| crystal | space group | system | method | remark | result |
|---|---|---|---|---|---|
| strontium magnesium palladium germanide (SrMgPdGe2) | I-4m2 | sheared by +3% between the [100] and [001] axes | GGA-PBEsol | - | density of states within about 0.2 eV of the Fermi level 0.333 states/eV per atom; energy relative to the unstrained cell 2.859 meV/atom; shear stress 1.498 GPa |
| ordered Ta1.5Nb0.5Co | Fmm2 | - | LDA | - | density of states within about 0.2 eV of the Fermi level 0.805 states/eV per atom |
| MoTaSe2Te2 | P3m1 | - | rVV10 | - | density of states within about 0.2 eV of the Fermi level 0.526 states/eV per atom |
| Ag5InGe | P4/mmm | - | SCAN | - | density of states within about 0.2 eV of the Fermi level 0.342 states/eV per atom |
| RhCu2Al4 | Cmmm | - | rSCAN | - | density of states within about 0.2 eV of the Fermi level 0.235 states/eV per atom |
| Zr-Zn-Sn compound Zr2Zn2Sn | Cmmm | - | GGA-PBEsol | - | density of states within about 0.2 eV of the Fermi level 0.460 states/eV per atom; shear modulus (Hill average) 60.10 GPa; Young's modulus (Hill average) 153.7 GPa; Drude plasma energy (mean over directions) 3.054 eV; resistivity times mean free path, ρλ (mean over directions) 21.86 10⁻¹⁶ Ω m²; Poisson's ratio (Hill average) 0.279 |
| Y2Co2Cu | Immm | on the lattice of Y2Ir2Cu | AM05 | - | density of states within about 0.2 eV of the Fermi level 0.926 states/eV per atom; spin polarisation near the Fermi level -22.87 %; largest spin moment on one atom 0.276 μB |
| Zr2NiAu | P4mm | - | WC | - | density of states within about 0.2 eV of the Fermi level 0.687 states/eV per atom; mean Fermi velocity 3.687 10⁵ m/s |
| Ag-Cu-Sn compound AgCu2Sn | P4mm | - | GGA-PBEsol | - | density of states within about 0.2 eV of the Fermi level 0.280 states/eV per atom; mean Fermi velocity 9.397 10⁵ m/s |
| lutetium copper germanide (LuCuGe) | P63/mmc | keeping the LuCuSi lattice | vdW-DF-cx | - | density of states within about 0.2 eV of the Fermi level 0.361 states/eV per atom |
| In2GaBi3 | I-4m2 | - | r2SCAN+SOC | - | density of states within about 0.2 eV of the Fermi level 0.113 states/eV per atom |
| tantalum vanadium carbide (TaV5C3) | R3 | - | LDA | doubtful: the average over energy may be far from the value at the Fermi level itself, and can even change the other way | density of states within about 0.2 eV of the Fermi level 0.464 states/eV per atom |
| Mg-Zr compound MgZr3 | I4/mmm | biaxially strained by +1.5% in the (001) plane | r2SCAN+D3(BJ) | doubtful: the average over energy may be far from the value at the Fermi level itself, and can even change the other way | density of states within about 0.2 eV of the Fermi level 0.768 states/eV per atom |
| hafnium nickel phosphide (HfNiP) | P-6m2 | biaxially strained by -2.4% in the (0001) plane | HSE | - | density of states within about 0.2 eV of the Fermi level 0.401 states/eV per atom; mean Fermi velocity 5.703 10⁵ m/s; energy relative to the unstrained cell 24.85 meV/atom; mean in-plane stress, positive in tension -11.85 GPa |
| hafnium iron nickel silicide (HfFeNiSi2) | I-4m2 | - | optPBE-vdW | - | density of states within about 0.2 eV of the Fermi level 0.605 states/eV per atom; shear modulus (Hill average) 93.41 GPa; Young's modulus (Hill average) 238.8 GPa; elastic constant C11 274.9 GPa; elastic constant C12 127.4 GPa; elastic constant C13 127.2 GPa |
| strontium silver antimonide (SrAg4Sb2) | R-3m | - | r²SCAN | - | density of states within about 0.2 eV of the Fermi level 0.130 states/eV per atom |